Relaxed structures from a DFT study of Si on Hf's site near the interface of amorphous HfO2 on amorphous SiO2

They can include metastable forms and reference structures, such as a clean host or a free molecule. Learned potentials proposed many of the starting structures, and made any amorphous part.

A periodic cell (Hf39O150Si36, charge +1, net moment 1 μB), relaxed in HSE06:
225
Lattice="11 0 0 0 11 0 0 0 24.3671" pbc="T T T"
O 6.923 3.49 0.133
Si 3.725 0.527 0.156
Si 8.029 2.299 0.201
Hf 7.799 7.282 0.235
O 1.626 2.962 0.348
Hf 4.361 7.109 0.653
O 1.033 8.709 0.822
O 7.218 1.142 1.06
O 9.352 2.775 1.061
Hf 10.408 4.686 1.134
O 2.41 0.189 1.163
O 6.099 8.008 1.24
O 4.359 1.554 1.258
O 8.666 5.722 1.474
O 8.814 8.533 1.46
Hf 0.202 10.612 1.455
Hf 7.324 10.051 1.553
O 3.363 8.792 1.955
Hf 2.475 2.319 2.069
O 9.264 10.963 2.063
O 0.664 5.852 2.178
O 3.454 6.486 2.344
O 0.372 1.35 2.646
O 4.279 3.425 2.749
Hf 5.757 1.99 2.761
O 5.584 10.811 2.787
Hf 1.596 7.652 2.876
Hf 9.331 1.836 3.044
O 7.476 3.02 2.983
O 0.256 9.271 3.014
O 9.886 4.112 3.212
O 1.578 3.481 3.374
Hf 7.978 4.96 3.388
Hf 9.37 8.491 3.432
O 7.501 9.307 3.426
Hf 3.614 10.299 3.407
O 6.088 5.592 3.685
O 2.738 1.053 3.77
Hf 4.106 5.186 3.793
O 10.934 7.151 4.232
O 8.16 0.674 4.285
Hf 0.479 5.042 4.264
O 8.392 6.825 4.346
O 2.742 8.664 4.318
O 2.262 5.962 4.592
O 5.557 1.587 4.724
Hf 6.514 10.332 4.864
Hf 1.257 1.969 4.966
O 10.115 2.245 5.034
O 4.5 10.208 5.146
O 9.426 9.195 5.339
O 3.934 3.88 5.377
O 7.788 4.511 5.448
O 6.105 8.318 5.45
O 0.386 0.178 5.644
O 4.561 6.319 5.596
Hf 6.63 6.404 5.694
O 1.284 3.849 5.778
O 10.273 5.341 5.925
Hf 9.249 0.331 6
Hf 9.888 7.316 6.128
Hf 4.087 8.382 6.136
Hf 4.523 2.207 6.365
O 2.49 1.655 6.585
Hf 9.266 3.601 6.565
Hf 2.753 5.136 6.604
O 7.329 10.698 6.639
O 8.444 1.857 7.072
O 8.132 6.883 7.06
O 0.481 8.038 7.107
Hf 0.837 10.078 7.219
O 2.788 9.715 7.323
O 3.123 7.014 7.408
O 4.941 0.545 7.517
O 5.965 2.882 7.618
O 9.832 10.402 7.732
O 5.077 8.723 7.877
O 0.034 3.063 7.966
O 3.454 3.679 7.957
O 1.266 5.493 8.027
O 5.877 5.799 8.092
Hf 6.828 0.998 8.226
O 8.881 4.328 8.376
Hf 1.861 2.247 8.51
O 0.933 0.465 8.673
Hf 1.677 7.413 8.791
Hf 7.829 6.05 8.937
Hf 4.063 10.333 8.941
Hf 5.15 4.017 9.258
Hf 10.84 4.636 9.252
O 9.821 6.488 9.311
Hf 4.935 7.366 9.35
O 3.363 1.266 9.485
O 8.453 1.14 9.622
O 3.201 8.479 9.635
O 0.428 8.944 9.558
O 6.129 10.44 9.562
Hf 10.122 10.807 9.72
O 6.96 7.602 9.815
O 3.844 5.776 9.93
O 5.987 2.203 10.062
O 6.948 4.606 10.16
O 1.401 3.521 10.263
O 1.105 6.269 10.493
Hf 7.967 2.874 10.641
O 9.082 9.29 10.652
O 9.839 3.672 10.862
Hf 10.419 7.689 10.915
O 4.007 3.633 11.008
Hf 7.072 9.356 11.002
O 10.845 0.913 11.118
O 3.907 10.574 11.249
O 5.132 8.341 11.285
Hf 4.185 1.659 11.401
Hf 2.611 5.066 11.454
Hf 0.284 2.615 11.902
O 8.977 6.666 11.905
O 7.33 10.909 12.146
Si 4.189 9.306 12.213
O 2.368 1.885 12.353
O 7.835 2.431 12.498
O 0.373 7.884 12.591
O 5.413 1.554 12.911
O 1.005 4.349 12.976
O 3.474 5.911 13.002
O 7.264 8.221 12.99
O 2.943 8.704 13.038
Si 6.973 1.172 13.075
Si 8.395 7.063 13.334
O 5.223 9.741 13.413
O 0.307 1.899 13.767
Si 1.834 1.423 13.856
O 1.966 10.853 13.999
O 7.689 5.864 14.142
Si 0.063 7.608 14.142
Si 6.158 8.66 14.159
O 9.615 4.174 14.27
O 9.459 7.798 14.312
Si 0.212 4.567 14.434
Si 4.298 6.05 14.381
O 5.347 7.304 14.403
Si 2.31 9.355 14.401
O 7.401 0.876 14.595
O 5.015 4.613 14.613
O 0.421 6.142 14.669
O 2.759 2.164 14.923
O 0.976 8.65 14.953
Si 8.358 4.765 15.137
O 7.026 9.352 15.329
O 3.374 9.335 15.614
O 7.169 3.818 15.734
O 3.447 6.325 15.747
O 0.652 3.868 15.818
Si 7.595 10.832 15.788
Si 5.554 3.923 15.984
O 4.882 2.482 16.315
O 9.122 10.909 16.33
Si 3.336 2.017 16.424
O 9.054 5.475 16.403
O 3.035 0.531 16.949
O 0.219 1.446 16.903
O 6.694 0.269 17.041
Si 0.819 2.958 17.14
Si 3.285 9.959 17.105
O 5.032 4.857 17.22
Si 4.157 6.235 17.211
O 2.42 2.935 17.397
Si 9.926 0.673 17.52
O 5.269 7.377 17.483
O 4.655 9.853 17.878
Si 8.874 5.74 17.974
O 2.27 9.088 18.011
O 7.608 6.642 18.24
Si 6.078 10.421 18.246
O 9.066 1.827 18.297
O 3.022 6.504 18.337
O 0.069 3.506 18.473
O 10.182 6.497 18.512
Si 6.397 7.572 18.625
O 6.938 9.098 18.605
O 10.282 10.598 18.675
O 8.61 4.36 18.763
Si 9.604 3.144 19.082
Si 2.505 7.874 19.07
O 5.933 0.382 19.511
O 1.127 7.601 19.809
Si 10.585 7.208 19.893
O 5.862 7.149 20.098
Si 9.754 10.143 20.139
O 3.55 8.314 20.242
O 9.699 8.534 20.172
O 8.308 10.763 20.503
Si 6.929 0.553 20.745
O 9.604 2.95 20.706
O 7.152 2.133 20.925
O 10.364 6.168 21.118
Si 4.649 7.507 21.105
O 10.764 10.69 21.263
Si 8.336 2.889 21.704
O 3.964 6.163 21.694
O 6.171 10.98 22.047
O 7.806 4.343 22.213
O 5.3 8.442 22.297
O 0.978 1.651 22.436
O 2.586 3.869 22.385
O 5.205 4.032 22.532
Si 0.491 0.099 22.619
Si 3.827 4.887 22.696
Si 10.427 6.552 22.686
O 0.7 7.536 22.855
O 1.697 10.008 22.901
Si 5.856 9.775 23.031
O 8.574 2.007 23.073
O 9.065 7.273 23.132
Si 2.092 2.548 23.179
O 3.332 1.479 23.303
Si 6.56 4.494 23.255
O 10.61 5.261 23.67
Si 1.631 8.559 23.667
O 3.126 8.019 23.826
O 6.394 5.979 23.884
O 7.19 9.425 23.902
O 10.631 0.008 23.98
O 4.75 10.353 24.125
O 3.763 5.382 24.222

A periodic cell (Hf39O150Si36), relaxed in HSE06:
225
Lattice="11 0 0 0 11 0 0 0 24.3671" pbc="T T T"
O 6.939 3.614 0.027
Si 7.979 2.374 0.162
Hf 7.794 7.309 0.225
Si 3.52 0.569 0.252
O 1.267 3.304 0.507
O 0.787 8.88 0.509
O 2.013 0.369 0.891
Hf 4.153 7.439 0.868
O 7.089 1.244 0.997
O 9.291 2.836 1.042
Hf 10.553 4.68 1.113
O 6.041 7.922 1.234
Hf 0.094 10.575 1.313
O 8.86 8.641 1.399
O 8.634 5.797 1.486
Hf 7.4 10.148 1.576
O 4.118 0.979 1.727
O 9.19 0.109 1.961
Hf 2.301 2.253 2.087
O 3.187 8.96 2.113
O 0.623 5.89 2.273
O 3.361 6.489 2.474
O 0.312 1.406 2.646
O 4.209 3.34 2.611
Hf 5.735 1.958 2.794
O 0.239 9.192 2.923
O 5.791 10.782 2.913
Hf 9.322 1.893 3.035
O 7.445 3.01 2.994
O 9.864 4.118 3.199
Hf 1.732 7.698 3.194
Hf 7.951 4.979 3.272
O 1.577 3.493 3.426
Hf 9.409 8.353 3.372
O 7.575 9.184 3.379
Hf 3.698 10.353 3.425
Hf 4.06 5.089 3.749
O 6.033 5.489 3.685
O 2.6 1.001 3.801
O 8.199 0.627 4.284
Hf 0.424 5.046 4.302
O 8.393 6.719 4.331
O 10.946 7.155 4.367
O 2.223 5.982 4.65
O 2.677 8.769 4.611
O 5.47 1.669 4.716
Hf 6.632 10.144 4.862
Hf 1.223 1.986 5.003
O 10.094 2.284 5.066
O 4.636 10.154 5.162
O 9.378 9.144 5.293
O 3.879 3.848 5.361
O 7.732 4.454 5.46
O 6.151 8.203 5.467
O 0.358 0.177 5.623
O 4.527 6.274 5.594
Hf 6.601 6.263 5.71
O 1.274 3.868 5.817
Hf 9.252 0.324 5.996
O 10.23 5.328 5.981
Hf 9.867 7.329 6.171
Hf 4.125 8.361 6.158
Hf 4.505 2.203 6.393
O 2.471 1.629 6.607
Hf 9.197 3.603 6.552
Hf 2.758 5.143 6.606
O 7.351 10.661 6.662
O 8.444 1.828 7.085
O 8.103 6.831 7.065
O 0.488 8.042 7.132
Hf 0.877 10.076 7.168
O 2.812 9.7 7.38
O 4.939 0.541 7.536
O 3.186 6.999 7.476
O 5.973 2.874 7.623
O 9.867 10.344 7.712
O 5.106 8.735 7.908
O 0.045 3.043 7.997
O 3.458 3.661 7.956
O 1.274 5.508 8.038
O 5.875 5.766 8.076
Hf 6.835 0.967 8.213
O 8.865 4.279 8.415
Hf 1.859 2.231 8.52
O 0.942 0.438 8.648
Hf 1.69 7.422 8.802
Hf 7.827 6.027 8.937
Hf 4.071 10.322 8.961
Hf 10.847 4.625 9.24
Hf 5.153 3.997 9.262
O 9.815 6.477 9.303
Hf 4.931 7.349 9.341
O 3.363 1.257 9.502
O 8.465 1.114 9.614
O 0.44 8.935 9.6
O 6.149 10.437 9.578
O 3.214 8.467 9.675
Hf 10.148 10.775 9.694
O 6.96 7.577 9.818
O 3.853 5.756 9.94
O 5.992 2.189 10.068
O 6.937 4.596 10.171
O 1.412 3.528 10.272
O 1.109 6.272 10.503
Hf 7.989 2.866 10.601
O 9.087 9.27 10.64
O 9.852 3.676 10.871
Hf 10.424 7.671 10.916
O 4.013 3.62 11.016
Hf 7.083 9.34 10.993
O 10.869 0.915 11.079
O 5.15 8.326 11.288
O 3.922 10.566 11.255
Hf 4.205 1.652 11.398
Hf 2.618 5.057 11.447
Hf 0.291 2.607 11.89
O 8.991 6.649 11.93
Si 4.198 9.288 12.203
O 7.346 10.873 12.168
O 2.378 1.879 12.344
O 7.868 2.403 12.46
O 0.365 7.909 12.596
O 5.438 1.55 12.906
O 1.014 4.345 12.972
O 3.495 5.897 12.997
O 7.269 8.206 12.998
O 2.942 8.686 13.016
Si 6.996 1.163 13.06
Si 8.405 7.06 13.351
O 5.219 9.727 13.415
Si 1.844 1.413 13.84
O 0.318 1.893 13.76
O 1.967 10.842 13.976
Si 0.063 7.62 14.142
O 7.711 5.866 14.178
Si 6.164 8.659 14.16
O 9.634 4.167 14.297
O 9.462 7.81 14.328
Si 0.232 4.572 14.426
Si 4.318 6.036 14.372
O 5.359 7.298 14.416
Si 2.315 9.345 14.375
O 7.405 0.896 14.593
O 5.053 4.606 14.606
O 0.423 6.149 14.655
O 2.782 2.145 14.905
O 0.987 8.65 14.956
Si 8.388 4.769 15.169
O 7.035 9.368 15.32
O 3.393 9.327 15.572
O 3.447 6.292 15.728
O 7.197 3.821 15.762
O 0.709 3.888 15.805
Si 7.626 10.843 15.773
Si 5.578 3.912 15.979
O 4.918 2.459 16.288
O 9.169 10.933 16.27
Si 3.37 1.997 16.401
O 9.094 5.475 16.433
O 3.054 0.516 16.929
O 0.268 1.464 16.858
O 6.772 0.267 17.065
Si 0.873 2.968 17.117
Si 3.309 9.941 17.065
O 5.028 4.832 17.212
Si 4.145 6.204 17.197
O 2.473 2.93 17.375
Si 9.964 0.7 17.463
O 5.23 7.367 17.476
O 4.7 9.843 17.796
Si 8.866 5.763 17.998
O 2.287 9.064 17.954
O 9.118 1.868 18.233
O 7.506 6.533 18.211
Si 6.115 10.383 18.223
O 3.007 6.466 18.314
O 0.14 3.513 18.459
O 10.081 6.656 18.532
Si 6.367 7.543 18.613
O 6.966 9.047 18.553
O 10.304 10.626 18.62
O 8.697 4.383 18.803
Si 2.507 7.855 19.027
Si 9.675 3.147 19.069
O 5.918 0.301 19.513
O 1.142 7.548 19.761
Si 10.582 7.283 19.926
O 5.845 7.182 20.101
Si 9.822 10.278 20.131
O 3.551 8.361 20.163
O 9.854 8.681 20.282
O 8.32 10.77 20.455
Si 6.949 0.569 20.702
O 9.68 2.899 20.682
O 7.205 2.147 20.77
O 10.275 6.24 21.126
Si 4.64 7.617 21.095
O 10.79 0.058 21.155
Si 8.361 2.87 21.626
O 3.932 6.323 21.742
O 7.814 4.329 22.027
O 6.22 0.13 22.063
O 5.271 8.638 22.197
O 5.168 4.171 22.522
Si 0.507 0.308 22.572
O 1.154 1.828 22.557
O 2.538 4.173 22.639
O 0.775 7.604 22.639
Si 10.434 6.696 22.682
O 1.675 10.162 22.705
Si 3.874 5.117 22.823
O 8.523 2.038 23.03
Si 5.762 9.937 23.01
Si 6.619 4.574 23.1
O 9.138 7.492 23.178
Si 2.002 2.88 23.427
Si 1.581 8.711 23.492
O 6.638 6.092 23.554
O 10.614 5.427 23.703
O 3.071 8.224 23.797
O 10.559 0.176 23.857
O 4.515 10.559 23.907
O 3.336 2.058 23.975
O 7.002 9.564 23.991
O 3.952 5.669 24.325

A periodic cell (Hf39O150Si36, charge -1, net moment 1 μB), relaxed in HSE06:
225
Lattice="11 0 0 0 11 0 0 0 24.3671" pbc="T T T"
O 6.982 3.621 0.016
Si 3.549 0.599 0.227
Si 8.028 2.388 0.17
Hf 7.791 7.28 0.25
O 1.345 3.278 0.509
O 0.803 8.894 0.502
O 2.047 0.397 0.883
Hf 4.133 7.413 0.854
O 7.148 1.253 0.998
O 9.342 2.842 1.048
Hf 10.693 4.63 1.144
O 6.018 7.844 1.218
Hf 0.151 10.583 1.327
O 8.878 8.64 1.385
O 8.613 5.809 1.498
Hf 7.461 10.172 1.576
O 4.187 1.032 1.67
O 9.244 0.112 1.976
O 3.168 8.929 2.096
Hf 2.335 2.214 2.224
O 0.607 5.987 2.271
O 3.359 6.463 2.466
O 0.333 1.425 2.725
O 4.246 3.334 2.674
Hf 5.76 1.952 2.809
O 0.255 9.191 2.923
O 5.828 10.779 2.91
O 7.466 3.018 2.987
Hf 9.331 1.909 3.054
O 9.881 4.141 3.199
Hf 1.746 7.691 3.195
O 1.552 3.67 3.338
Hf 7.968 4.992 3.252
O 7.586 9.154 3.349
Hf 9.428 8.336 3.359
Hf 3.762 10.295 3.421
O 6.045 5.487 3.7
O 2.691 0.886 3.847
Hf 4.065 5.09 3.759
O 8.199 0.618 4.271
Hf 0.432 5.078 4.328
O 8.416 6.707 4.34
O 10.957 7.186 4.407
O 2.73 8.761 4.611
O 5.499 1.672 4.731
O 2.237 6.021 4.671
Hf 1.22 2.032 4.867
Hf 6.682 10.107 4.863
O 10.042 2.289 5.08
O 4.696 10.129 5.17
O 9.341 9.149 5.278
O 3.877 3.846 5.369
O 0.344 0.19 5.545
O 7.737 4.445 5.482
O 6.186 8.178 5.476
O 4.543 6.265 5.611
Hf 6.615 6.234 5.715
O 1.296 3.89 5.825
Hf 9.262 0.35 5.985
O 10.227 5.346 6.024
Hf 9.862 7.351 6.183
Hf 4.157 8.349 6.161
Hf 4.498 2.187 6.377
O 2.477 1.627 6.58
Hf 9.208 3.608 6.56
Hf 2.76 5.147 6.608
O 7.367 10.66 6.669
O 8.443 1.833 7.102
O 8.105 6.828 7.081
O 0.493 8.086 7.133
Hf 0.915 10.123 7.077
O 2.831 9.689 7.369
O 4.943 0.532 7.535
O 3.208 7.002 7.498
O 5.963 2.866 7.629
O 9.908 10.342 7.678
O 5.123 8.736 7.918
O 0.046 3.058 8.012
O 3.457 3.671 7.966
O 1.27 5.537 8.044
O 5.875 5.755 8.09
Hf 6.839 0.965 8.205
Hf 1.864 2.229 8.449
O 8.863 4.268 8.445
O 0.962 0.427 8.606
Hf 1.686 7.451 8.788
Hf 7.826 6.016 8.945
Hf 4.067 10.327 8.952
Hf 10.857 4.635 9.248
Hf 5.154 3.989 9.259
O 9.809 6.479 9.321
Hf 4.927 7.348 9.34
O 3.356 1.262 9.495
O 8.468 1.093 9.613
O 0.439 8.936 9.645
O 6.145 10.437 9.585
O 3.215 8.475 9.681
Hf 10.178 10.748 9.662
O 6.955 7.565 9.832
O 3.86 5.754 9.954
O 5.994 2.181 10.073
O 6.936 4.585 10.182
O 1.421 3.546 10.277
O 1.113 6.287 10.505
Hf 8.002 2.856 10.583
O 9.084 9.263 10.629
O 9.861 3.669 10.88
Hf 10.427 7.665 10.928
O 10.892 0.905 11.042
O 4.017 3.618 11.024
Hf 7.085 9.339 10.98
O 5.149 8.325 11.297
O 3.916 10.566 11.26
Hf 4.213 1.65 11.381
Hf 2.618 5.057 11.432
Hf 0.308 2.594 11.862
O 8.993 6.642 11.956
Si 4.194 9.288 12.203
O 7.343 10.851 12.188
O 2.387 1.861 12.345
O 7.875 2.384 12.445
O 0.362 7.902 12.616
O 5.44 1.545 12.904
O 1.001 4.332 12.972
O 3.482 5.889 13.007
O 7.265 8.201 13.01
O 2.938 8.683 13.02
Si 6.996 1.156 13.055
Si 8.401 7.06 13.369
O 5.204 9.725 13.426
O 0.315 1.881 13.741
Si 1.838 1.399 13.831
O 1.943 10.827 13.991
O 7.706 5.87 14.203
Si 0.058 7.604 14.157
Si 6.154 8.656 14.16
O 9.618 4.152 14.305
Si 0.218 4.551 14.418
Si 4.309 6.032 14.374
O 5.349 7.295 14.421
O 9.458 7.809 14.351
Si 2.309 9.332 14.38
O 7.402 0.899 14.597
O 5.048 4.603 14.613
O 0.405 6.128 14.665
O 2.773 2.122 14.908
O 0.993 8.623 14.975
Si 8.383 4.763 15.181
O 7.019 9.368 15.326
O 3.387 9.321 15.581
O 3.445 6.285 15.738
O 7.191 3.816 15.774
O 0.697 3.86 15.795
Si 7.614 10.842 15.773
Si 5.572 3.905 15.984
O 4.908 2.453 16.29
O 9.157 10.916 16.276
Si 3.362 1.985 16.401
O 9.098 5.459 16.447
O 3.055 0.507 16.944
O 0.262 1.437 16.866
O 6.764 0.269 17.07
Si 0.862 2.948 17.11
Si 3.308 9.93 17.074
O 5.024 4.822 17.221
Si 4.149 6.198 17.202
O 2.461 2.917 17.373
Si 9.955 0.676 17.471
O 5.241 7.355 17.474
O 4.703 9.83 17.799
Si 8.87 5.745 18.012
O 2.292 9.055 17.971
O 9.109 1.849 18.23
O 7.52 6.532 18.218
Si 6.115 10.377 18.228
O 3.017 6.461 18.325
O 0.126 3.501 18.446
O 6.973 9.042 18.544
O 10.093 6.618 18.56
Si 6.375 7.538 18.614
O 10.29 10.604 18.63
O 8.682 4.36 18.805
Si 2.515 7.846 19.045
Si 9.667 3.128 19.065
O 5.915 0.283 19.526
O 1.15 7.528 19.774
Si 10.593 7.25 19.955
O 5.853 7.18 20.099
Si 9.814 10.25 20.145
O 3.56 8.351 20.178
O 9.86 8.652 20.291
O 8.304 10.723 20.461
Si 6.945 0.538 20.724
O 9.69 2.877 20.673
O 7.223 2.112 20.783
Si 4.652 7.601 21.109
O 10.764 0.044 21.169
O 10.292 6.205 21.152
Si 8.379 2.85 21.628
O 3.949 6.295 21.729
O 7.827 4.311 22.002
O 6.217 0.106 22.083
O 5.291 8.617 22.207
O 5.19 4.151 22.515
Si 0.497 0.308 22.581
O 1.107 1.837 22.553
O 2.549 4.151 22.618
O 0.765 7.6 22.642
Si 10.443 6.666 22.714
O 1.664 10.157 22.685
Si 3.886 5.085 22.812
O 8.563 2.036 23.035
Si 5.76 9.915 23.041
Si 6.641 4.569 23.086
O 9.139 7.449 23.194
Si 2.038 2.84 23.412
O 6.655 6.091 23.511
Si 1.583 8.711 23.48
O 3.394 1.968 23.749
O 10.655 5.405 23.741
O 3.067 8.198 23.761
O 10.565 0.164 23.877
O 4.515 10.508 23.938
O 7.006 9.553 24.018
O 3.956 5.641 24.311

A periodic cell (Hf39O150Si36, charge -1, net moment 1 μB), relaxed in HSE06:
225
Lattice="11 0 0 0 11 0 0 0 24.3671" pbc="T T T"
O 6.959 3.613 0.048
Si 3.537 0.421 0.201
Si 7.985 2.357 0.176
Hf 7.881 7.356 0.152
O 1.194 3.3 0.527
O 0.752 8.888 0.466
Hf 4.197 7.538 0.881
O 7.094 1.228 0.995
O 1.953 0.374 1.075
O 9.296 2.808 1.054
Hf 10.571 4.644 1.121
O 6.103 8.064 1.207
Hf 0.082 10.565 1.322
O 8.883 8.607 1.421
O 8.653 5.78 1.452
Hf 7.327 10.08 1.532
O 4.098 0.898 1.766
O 9.156 0.076 1.967
Hf 2.353 2.218 2.036
O 3.182 8.956 2.133
O 0.63 5.889 2.266
O 3.404 6.515 2.47
O 4.24 3.328 2.596
O 0.269 1.407 2.78
Hf 5.732 1.927 2.759
O 0.256 9.168 2.921
O 5.804 10.767 2.927
Hf 9.299 1.855 3.036
O 7.427 3.009 2.978
O 9.857 4.117 3.2
Hf 7.952 4.971 3.203
Hf 1.748 7.688 3.206
O 1.593 3.503 3.396
Hf 9.416 8.358 3.376
O 7.58 9.187 3.373
Hf 3.696 10.389 3.403
O 6.032 5.505 3.636
Hf 4.06 5.073 3.715
O 2.626 1.032 3.837
O 8.19 0.617 4.311
Hf 0.43 5.032 4.282
O 8.378 6.707 4.303
O 10.942 7.14 4.376
O 2.232 5.975 4.637
O 2.656 8.759 4.637
O 5.479 1.652 4.702
Hf 6.632 10.154 4.849
Hf 1.189 1.989 4.94
O 10.053 2.293 5.096
O 4.627 10.153 5.15
O 9.377 9.129 5.311
O 3.902 3.855 5.36
O 7.699 4.445 5.441
O 6.154 8.218 5.458
O 0.337 0.179 5.61
O 4.54 6.279 5.574
Hf 6.613 6.276 5.629
O 1.28 3.861 5.802
Hf 9.241 0.336 6.014
O 10.222 5.309 5.975
Hf 4.127 8.361 6.14
Hf 9.868 7.313 6.169
Hf 4.494 2.183 6.357
Hf 9.153 3.612 6.521
O 2.461 1.626 6.587
Hf 2.761 5.137 6.585
O 7.344 10.658 6.673
O 8.088 6.8 7.045
O 8.427 1.832 7.108
O 0.48 8.039 7.139
Hf 0.877 10.074 7.135
O 2.807 9.688 7.381
O 4.928 0.532 7.533
O 3.187 6.992 7.466
O 5.951 2.862 7.616
O 9.875 10.337 7.717
O 5.101 8.729 7.909
O 0.054 3.029 8.015
O 3.446 3.664 7.956
O 1.268 5.509 8.029
O 5.843 5.752 8.125
Hf 6.823 0.962 8.21
O 8.865 4.27 8.413
Hf 1.862 2.22 8.482
O 0.955 0.416 8.637
Hf 1.694 7.418 8.792
Hf 7.814 6.009 8.922
Hf 4.058 10.317 8.952
Hf 5.145 3.992 9.247
Hf 10.85 4.618 9.229
O 9.8 6.468 9.307
Hf 4.931 7.346 9.339
O 3.36 1.256 9.504
O 8.463 1.09 9.621
O 0.438 8.921 9.618
O 6.14 10.429 9.582
O 3.212 8.465 9.679
Hf 10.165 10.759 9.69
O 6.963 7.568 9.82
O 3.831 5.766 9.951
O 5.99 2.18 10.067
O 6.941 4.577 10.17
O 1.418 3.536 10.281
O 1.102 6.268 10.499
Hf 7.997 2.853 10.589
O 9.089 9.262 10.643
O 9.855 3.669 10.872
Hf 10.422 7.654 10.913
O 4.019 3.624 11.021
Hf 7.085 9.337 10.981
O 10.879 0.91 11.076
O 5.155 8.324 11.299
O 3.92 10.567 11.261
Hf 4.215 1.653 11.383
Hf 2.618 5.057 11.442
Hf 0.302 2.607 11.875
O 8.99 6.643 11.949
Si 4.201 9.29 12.206
O 7.339 10.856 12.184
O 2.389 1.881 12.345
O 7.873 2.39 12.452
O 0.367 7.894 12.598
O 5.439 1.549 12.906
O 1.005 4.345 12.981
O 3.492 5.891 13.017
O 7.269 8.209 13.011
O 2.941 8.689 13.018
Si 6.995 1.159 13.057
Si 8.405 7.065 13.363
O 5.21 9.73 13.43
Si 1.85 1.42 13.837
O 0.326 1.9 13.758
O 1.966 10.848 13.986
Si 0.065 7.615 14.143
O 7.712 5.877 14.201
Si 6.165 8.668 14.168
O 9.632 4.169 14.324
O 9.465 7.816 14.338
Si 0.232 4.569 14.434
Si 4.321 6.042 14.386
O 5.36 7.307 14.433
Si 2.313 9.348 14.374
O 7.403 0.907 14.599
O 5.065 4.617 14.625
O 0.422 6.148 14.669
O 2.79 2.147 14.908
O 0.987 8.65 14.955
Si 8.395 4.787 15.193
O 7.035 9.384 15.329
O 3.388 9.327 15.574
O 7.209 3.837 15.793
O 0.713 3.89 15.817
O 3.462 6.297 15.753
Si 7.636 10.858 15.778
Si 5.589 3.92 15.996
O 4.929 2.464 16.293
O 9.184 10.951 16.266
Si 3.381 2.002 16.4
O 9.105 5.507 16.448
O 3.069 0.522 16.934
O 0.285 1.466 16.87
O 6.811 0.284 17.09
Si 0.887 2.971 17.127
Si 3.331 9.948 17.063
O 5.037 4.832 17.235
Si 4.163 6.209 17.22
O 2.489 2.936 17.377
Si 9.975 0.708 17.472
O 5.253 7.364 17.508
O 4.741 9.849 17.753
Si 8.895 5.793 18.016
O 2.329 9.077 17.978
O 9.138 1.883 18.242
O 7.525 6.539 18.247
Si 6.138 10.39 18.234
O 3.032 6.477 18.342
O 0.167 3.512 18.478
O 10.099 6.71 18.539
Si 6.386 7.55 18.647
O 6.984 9.052 18.566
O 10.307 10.625 18.621
O 8.74 4.407 18.81
Si 9.697 3.158 19.086
Si 2.553 7.874 19.057
O 5.911 0.29 19.531
O 1.182 7.575 19.778
Si 10.622 7.309 19.942
O 5.878 7.199 20.14
Si 9.839 10.308 20.148
O 3.601 8.38 20.186
O 9.92 8.712 20.334
O 8.315 10.751 20.435
Si 6.952 0.551 20.721
O 9.677 2.916 20.696
O 7.21 2.13 20.778
O 10.755 0.175 21.148
O 10.341 6.221 21.103
Si 4.674 7.632 21.143
Si 8.356 2.868 21.639
O 3.946 6.333 21.756
O 7.8 4.325 22.032
O 6.25 0.094 22.086
O 5.309 8.631 22.26
Si 0.529 0.312 22.563
O 1.285 1.788 22.58
O 5.172 4.193 22.574
O 1.551 10.043 22.563
O 2.563 4.178 22.709
Si 10.531 6.597 22.679
O 0.916 7.431 22.7
Si 3.883 5.147 22.868
O 8.521 2.034 23.036
Si 6.632 4.583 23.135
Si 5.928 9.886 23.081
O 9.266 7.446 23.161
Si 2.031 2.878 23.505
Si 1.583 8.685 23.479
O 6.671 6.104 23.58
O 10.621 5.306 23.665
O 3.108 8.332 23.823
O 10.6 0.225 23.863
O 7.296 9.441 23.858
O 3.304 2.152 24.275
O 3.976 5.762 24.341
O 5.002 10.498 24.291
